Task: estimate the DFT-r2SCAN result for NiPd5Au2 in #55.
Answer: states at the Fermi level per eV per atom of its element (Ni 3d) 0.50, states at the Fermi level per eV per atom of its element (Pd 4d) 0.70 and states at the Fermi level per eV per atom of its element (Au 5d) 0.16

Task: estimate the DFT-r2SCAN result for LiEu2IrO6 in P21/c.
Answer: elastic constant (C44) 79.7 GPa, elastic constant (C55) 63.7 GPa, elastic constant (C66) 53.3 GPa, elastic constant (C15) 5.3 GPa, elastic constant (C25) -1.2 GPa and elastic constant (C35) -3.8 GPa

Task: estimate the DFT-r2SCAN result for iridium-193 Mössbauer spectra of Ir3Ge2P2 in #14.
Answer: mean isomer shift against Ir metal 0.24 mm/s

Task: estimate the r2SCAN+rVV10 result for CaLaAgTe2Se in #63.
Answer: formation energy -1.50 eV per atom

Task: estimate the DFT-r2SCAN result for ordered CaAu2Ga1.5Al0.5 in #115.
Answer: permittivity at 633 nm (ε1) -8.0 and permittivity at 633 nm (ε2) 18

Q: What does r2SCAN+rVV10 give for Cs3Pm2YS6 in C2/m?
A: The nearest neighbours (Y–S) is 2.78 Å, the nearest neighbours (Pm–S) is 2.84 Å and the nearest neighbours (Cs–S) is 3.46 Å.

Task: estimate the DFT-r2SCAN result for sodium metaantimonite in #15.
Answer: formation energy -1.62 eV per atom

Q: What does DFT-r2SCAN give for Ta5Ga2Si in #140?
A: The reflectance (450 nm) is 45 %, the reflectance (550 nm) is 48 %, the reflectance (633 nm) is 51 % and the reflectance (650 nm) is 52 %.